Compound	Symmetry	System	Functional	Remark	Result
CaIr2O5	C2/m, monoclinic	-	r2SCAN	-	calculated band gap 0.00 eV
WRh3As5	P21/m, monoclinic	-	r²SCAN+rVV10	-	calculated band gap 0.00 eV
K3SbTe4	I-43m, cubic	-	r²SCAN+rVV10	-	shear modulus 4.8 GPa; Young's modulus 13 GPa
Ta(BF4)F4	I-42m, tetragonal	-	r²SCAN+rVV10	-	density 4.79 g/cm³; energy above competing phases 109 meV/atom; cohesive energy 5.36 eV/atom
Mn4CuZnGa2	R-3m, rhombohedral	-	r2SCAN	the magnetic order is undecided	net moment 0.00 μB/atom
PdGeO4	P21/c, monoclinic	-	r2SCAN	-	energy of formation -1.13 eV/atom
Nb2V4O9	Cc	(010) surface	r2SCAN	-	surface energy 1.63 J/m2
BaAuGaO4	Pnna, orthorhombic	-	r2SCAN	-	calculated band gap 1.67 eV
SrZrAs2	R-3m, rhombohedral	-	HSE06	-	calculated band gap 0.00 eV
MgTi3Se6	P-31m, trigonal	-	r²SCAN+rVV10	the magnetic order is undecided	largest atomic moment 0.58 μB; magnetisation 0.11 T; size of the spin polarisation at Fermi level 86 %; lead of parallel spins over the best other order 1.3 meV per magnetic atom
YCu6O8	Fm-3m, cubic	-	r²SCAN+U	-	gain of the lowest order found, collinear or not, over the try's own 0.0 meV per magnetic atom; gain of a non-collinear order with the crystal held 0.0 meV per magnetic atom; gain of a non-collinear order over the lowest collinear one 0.0 meV per magnetic atom; gain of a non-coplanar order over the lowest flat or collinear one 0.0 meV per magnetic atom; lead of the lowest order, collinear or not, over parallel spins 29 meV per magnetic atom; magnetisation with spins free to turn 0.06 T
ordered Cs2Hg0.5Cd0.5As0.5P0.5	R3m, rhombohedral	-	r2SCAN	-	bulk modulus 14 GPa